DFT results

formula & case & method & remark & shortest bond from adsorbate N to surface O [Å] & shortest hydrogen bond (O-H···N, from the surface's H to the acceptor) [Å] \\
\hline
atomic N adsorbed on hydroxylated rutile SnO2(110), with 4.7 terminal OH and 4.7 bridging OH per nm² & coverage of 0.78 nm⁻² & r²SCAN+rVV10 & the gap nearly closes, so it's sensitive to the cell and method; a lower structure may have been missed; at best metastable, as a reacted form is lower in r2SCAN+rVV10; a bond of the surface opens & 1.26 & 1.76 \\